Simulation summary

1. monoclinic HfO2 in No. 14, defect pair of a Sc substitutional on Hf and an interstitial H atom, charge-state-specific ground-state geometry: DFT-HSE06 (remark: the pair may not be bound; not checked against measurements) minimum eigenvalue of the elastic dipole tensor P(q = -2), electron chemical potential at the VBM (positive for a defect that expands the host) -2.3 eV, middle eigenvalue of the elastic dipole tensor, charge state -2, EF at the valence band maximum (positive for lattice expansion) 2.8 eV, highest elastic dipole principal value for the defect with charge -2, Fermi level at the top of the valence band (expansion positive) 13.0 eV
2. amorphous In-Ga-Zn oxide (In:Ga:Zn = 2:1:3), O atom (neighbours Zn at 1.89 Å (which has 3 O), Ga at 1.90 Å (5 O), In at 2.12 Å (6 O)), defect-free, quenched sample 7, 1 eV broadening, energy scale calibrated to ZnO's measured peak: r²SCAN with half a core hole (remark: such values missed their lab check; a learned potential made the glass) E_onset (O K-edge, σ = 0.25 Mb) 531.75 eV, centre of gravity of the oxygen K-edge X-ray absorption spectrum over 528–548 eV 538.77 eV, position of the 1st of 5 absorption peaks at the O K edge 533.5 eV, O K-edge absorption peak energy (2nd of 5 peaks) 536.3 eV, photon energy at the 3rd of 5 O K-edge absorption maxima 538.3 eV, X-ray absorption peak energy Ep (O K edge, 4th of 5 peaks) 540.6 eV